## Y2Mn2O7 (space group Fd-3m), face: (1 1 1)
r²SCAN+rVV10 results
E_surf of the energetically most favourable (111) termination: 1.64 J/m^2
work function of the most stable (111) termination: 4.35 eV

## Bi₂Ir₂O₇ (space group Fd3̄m), face: (1 1 1)
r²SCAN+rVV10 results
E_surf of the energetically most favourable (111) termination: 1.06 J/m^2

## Hf₃Zn₃N (space group Fd3̄m), face: (1 1 1)
r²SCAN+rVV10 results
E_surf of the energetically most favourable (111) termination: 1.99 J/m^2
work function of the most stable (111) termination: 4.25 eV

## rocksalt BaO
r²SCAN+rVV10 results
E_surf of the energetically most favourable (111) termination: 0.977 J/m^2